Computed values

[r²SCAN] C14 SrMg2 [P6_3/mmc]: a = 6.464 Å, c lattice constant = 10.418 Å [measured: a = 6.439, c = 10.494 Å (MgZn2 type (C14))]
[r²SCAN+rVV10//PBE0-D3(BJ)] gas-phase reaction SiF2(CH3)2 → C2H6 + SiF2 (remark: not checked against measurements): ΔH_298K of reaction = 233.1 kJ/mol
[PBE0-D3(BJ)//ωB97X-D3(BJ)] gas-phase dissociative ionization e⁻ + Ti(OMe)4(OH2) → Ti(OMe)3(OH2) + OCH3⁺ (rearranged) + 2 e⁻ (remark: not checked against measurements): thermochemical threshold Eth(0 K) = 11.09 eV
[optB88-vdW//rev-vdW-DF2] surface reaction SiClOC(CH3)(CHC(CH3)(O))(ads) → SiOC(CH3)(CHC(CH3)(O))(ads) + Cl(ads) on CsCl-type RuSi(110) with Ru/Si termination (remark: the same calculation in rev-vdW-DF2 missed its lab check): ETS − EIS, with the adsorbed reactant as initial state = 0.96 eV